| Compound | Theory | Remark | Thermodynamic threshold energy at 0 K [eV] |
|---|---|---|---|
| the gas-phase dissociative electron attachment e⁻ + Ni(EtCp)(OH) → Ni(EtCp) + OH⁻ | PBE0-D3(BJ)//ωB97X-D3(BJ) | not checked against measurements | 2.53 |